First-principles data

formula & theory & ETS − EIS, with the adsorbed reactant as initial state [eV] & apparent activation energy relative to the gas-phase reactant [eV] \\
\hline
CH2CCHCHCHCCH* → CHCCHCHCHCCH* + H* on Rh(100) & RPBE//rev-vdW-DF2 & 0.27 & -4.03 \\